orthorhombic BPO4 in C222_1, No. 20 / HSE06 / calculated band gap: 8.91 eV
trigonal SiONH in P3_2, No. 145 / HSE06 / calculated band gap: 6.55 eV
trigonal AlTlSi2Te6 in P312, No. 149 / HSEsol / calculated band gap: 0.14 eV
witherite (BaCO3) in Pnma, No. 62 / HSE06 / calculated band gap: 6.28 eV
rhombohedral KIO3 in R3c, No. 161 / HSE06 / calculated band gap: 4.34 eV [expt.: KIO3 (P1): optical gap 4.02 eV (single crystal, 298 K, optical absorption edge)]
tetragonal strontium aluminum telluride SrAl2Te4 in I422, No. 97 / an optimally tuned hybrid with spin-orbit coupling / calculated band gap: 2.40 eV
tetragonal sodium platinum hydride Na2PtH4 in P4/mmm, No. 123 / HSE06 / calculated band gap: 0.68 eV
orthorhombic sodium aluminum arsenide Na3AlAs2 in Ibam, No. 72 / HSE06 / calculated band gap: 1.64 eV
KBe2ReN4 in P3 / HSE06 / calculated band gap: 3.24 eV
cubic sodium barium aluminum fluoride NaBaAlF6 in F-43m, No. 216 / HSE06 / calculated band gap: 9.64 eV
K3BiF6 in R3 / HSE06 with spin-orbit coupling / calculated band gap: 5.64 eV
trigonal lithium lutetium phosphide Li3LuP2 in P-3m1, No. 164 / r2SCAN / calculated band gap: 0.17 eV